* reaction H2* → 2 H* on Mo(110) precovered with 1.7 PhMe per nm², 1.75 nm² cell: optB88-vdW//rev-vdW-DF2 (remark: not checked against measurements; the search may have missed a lower arrangement of the layer) reaction energy (each species adsorbed separately) -1.06 eV